Task: estimate the DFT-r2SCAN result for a free-standing 2D crystal of Hf2 S3 Se3 Zr1 [P31m, #157] (layer number N = 1) (remark: doubtful).
Answer: electron affinity (EA) 5.05 eV

Task: estimate the DFT-PBEsol result for a (100)-oriented surface of cesium rubidium palladium selenide (CsRbPdSe2) [Imm2, #44] (t_film = 7.6 Å).
Answer: electron affinity (EA) 2.37 eV

Q: What does DFT-r2SCAN give for the C1 N1 S1 Tl1(010) surface [Pbcm, #57] (t_film = 13.3 Å)?
A: The electron affinity (EA) is 3.47 eV.

Task: estimate the HSEsol+SOC result for a free-standing 2D crystal of Bi2 S1 Sb4 Te8 [Cm, #8] (layer number N = 1).
Answer: electron affinity (EA) 4.77 eV

Task: estimate the DFT (LDA) result for a free-standing 2D crystal of lead carbodiimide [Pnma, #62] (2 monolayers).
Answer: electron affinity (EA) 2.84 eV

Task: estimate the DFT-r2SCAN result for a thin film exposing the (11-20) face of mercury zinc sulfide (HgZn2S3) (thickness ≈ 8 Å, indices referred to the ordered cell).
Answer: electron affinity (EA) 4.14 eV

Task: estimate the HISS result for the (010) surface of TlGaO2 [Ima2] (8.0 Å film).
Answer: electron affinity (EA) 2.02 eV

Q: What does DFT-HSE06 give for a free-standing 2D crystal of ordered In0.25Ga0.75Se0.875S0.125?
A: The electron affinity (EA) is 3.70 eV.